Simulation summary

[GGA-PBEsol] cubic LiPd₂Sn (space group Fm3̄m), r2SCAN-optimized geometry (remark: the lattice has imaginary phonons at 295 K in one or more functionals): Fermi velocity averaged over the Fermi surface = 9.14 ×10⁵ m/s
[r²SCAN] rhombohedral Bi₃Se₄ (space group R3̄m), r2SCAN-optimized geometry (remark: without dispersion, so weakly bound layers or chains may lie too far apart): Fermi velocity averaged over the Fermi surface = 5.76 ×10⁵ m/s
[LAK] rhombohedral P₃Pd₇ (space group R3̄), r2SCAN-optimized geometry: Fermi velocity averaged over the Fermi surface = 3.93 ×10⁵ m/s
[HSE] orthorhombic B₇WY₃ (space group Cmcm), geometry optimized at the r²SCAN level, axis convention a < c < b: Fermi velocity averaged over the Fermi surface = 3.92 ×10⁵ m/s
[HSE] KB6 (space group Pm-3m), r2SCAN structure: Fermi velocity averaged over the Fermi surface = 8.35 ×10⁵ m/s
[r2SCAN with spin–orbit coupling] hexagonal LaPd₅ (space group P6/mmm), r2SCAN-optimized geometry: Fermi velocity averaged over the Fermi surface = 3.70 ×10⁵ m/s
[r2SCAN with spin–orbit coupling] hexagonal S₂SnTa (space group P6₃/mmc), r2SCAN-optimized geometry: Fermi velocity averaged over the Fermi surface = 8.75 ×10⁵ m/s
[HSE] BaIr2B2 (space group I4/mmm), r2SCAN structure: Fermi velocity averaged over the Fermi surface = 6.72 ×10⁵ m/s
[r²SCAN] cubic CdNa₂Pb (space group F4̄3m), r2SCAN-optimized geometry: Fermi velocity averaged over the Fermi surface = 8.32 ×10⁵ m/s
[GGA-PBEsol] Nb5Ga3 (space group I4/mcm), r2SCAN structure: Fermi velocity averaged over the Fermi surface = 3.12 ×10⁵ m/s
[LAK] Y2C3 (space group I-43d), r2SCAN structure: Fermi velocity averaged over the Fermi surface = 2.08 ×10⁵ m/s
[LAK] orthorhombic Rh₂Sb (space group Pnma), r²SCAN geometry, b < a < c setting: Fermi velocity averaged over the Fermi surface = 2.70 ×10⁵ m/s
[HSE] orthorhombic Au₃Ga₂Rb (space group Pnma), r2SCAN-relaxed structure, b < c < a: Fermi velocity averaged over the Fermi surface = 6.15 ×10⁵ m/s
[r²SCAN] ε1-Cu₃Ge, geometry optimized at the r²SCAN level, axis convention a < c < b: Fermi velocity averaged over the Fermi surface = 9.66 ×10⁵ m/s
[GGA-PBEsol] hexagonal AlMgY (space group P6̄2m), r2SCAN-optimized geometry: Fermi velocity averaged over the Fermi surface = 3.98 ×10⁵ m/s
[LAK] tetragonal SiTa₂ (space group I4/mcm), r2SCAN-optimized geometry: Fermi velocity averaged over the Fermi surface = 4.84 ×10⁵ m/s